Computed values

HSE06 ΔSCF on r²SCAN geometries predicts that a vacancy–vacancy defect pair (V_Zn–V_O) in monoclinic InGaZnO4 (P2/m) (Ga and Zn ordered in rows, charge 0, on the O site with 2 Ga at 1.88 to 2.15 Å and 2 Zn at 1.97 Å, atom: O with 2 Ga at 1.83 Å and 1 Zn at 2.14 Å, 2.1 Å from the defect) (remark: such values missed their lab check) has an O 1s XPS chemical shift vs. the equivalent site in the defect-free crystal of -0.92 eV and an O 1s BE shift referenced to the mean over O sites in the pristine host of -0.65 eV.